Simulation summary

## wurtzite AlN (space group P63mc), B on Al's site next to interstitial H, charge 0, spin 1/2, about Cs symmetry, nucleus: Al with 4 N at 1.87 to 1.93 Å, 3.1 Å from the atom with the most spin, mean of 2 alike
HSE06 hybrid DFT results
remark: this charge is never the stable one; the isotropic part lacks core polarization
principal ²⁷Al hyperfine coupling of smallest magnitude: 12.2 MHz
²⁷Al principal hyperfine constant A$_{ii}$ (middle in magnitude): 12.8 MHz
principal ²⁷Al hyperfine coupling of largest magnitude: 15.9 MHz

## alpha-Al$_{2}$O$_{3}$, Ca replacing Al (Ca$_{\mathrm{Al}}$), charge 0, spin 1/2, about C1 symmetry, nucleus: Al with 6 O at 1.80 to 2.15 Å, 1.86 Å from the atom with the most spin
HSE06 hybrid DFT results
remark: the isotropic part lacks core polarization
principal ²⁷Al hyperfine coupling of smallest magnitude: -23.0 MHz
²⁷Al principal hyperfine constant A$_{ii}$ (middle in magnitude): -24.4 MHz
principal ²⁷Al hyperfine coupling of largest magnitude: -24.9 MHz